{"formula": "Co2NiSi6(1 0 0) surface", "sg": "I4/mmm, tetragonal", "case": "d_slab = 7.5 Å", "xc": "DFT-LDA", "work function [eV]": 5.21}
{"formula": "Li3Ag", "sg": "P63/mmc, hexagonal", "case": "Li-site Mg, site fraction 1/18", "xc": "DFT (PBE)", "remark": "doubtful: it includes the strain energy of another functional's geometry", "substitution energy [eV]": -0.14}
{"formula": "Mn2CdSi", "sg": "P4/mmm, tetragonal", "xc": "rVV10", "net moment [μB/atom]": 1.09}
{"formula": "6R-PbI2", "sg": "R-3m", "case": "sheet, 2 layers", "xc": "revPBE+D3(BJ)", "electron affinity [eV]": 3.57}